We ran r²SCAN+rVV10 on a capacitor at V = 0 (film: wurtzite Al₀.₆₇Sc₀.₃₃N (0001), both electrodes: TiN (111) with Ti termination) (8 cation planes thick, ordered alloy with zigzag chains of the rarer cation, rock-salt TiN strained to fit the film, abrupt single-domain model, with 1/3 N removed and 1/3 O added for each outermost cation at its top interface, polarized away from the top interface, planes counted from the interface that the polarization points away from) (remark: not checked against measurements; the electrode is strained by up to 5.6%) and found that its out-of-plane component of the cation–anion relative polar displacement for cation layer 8 is 0.57 Å.